Calculated properties

With DFT (PBE), we obtain for orthorhombic PtCuSn2 (Pnnm) (-3% biaxial strain parallel to (001)) (remark: doubtful) an ε_zz (z normal to the (001) plane) of 3.430 %.